Simulation summary

TmTl(110) on a ZnTe(110) substrate was studied in r²SCAN+rVV10, where its minimum interfacial distance equals 2.73 Å and its interface dipole potential equals -0.428 eV.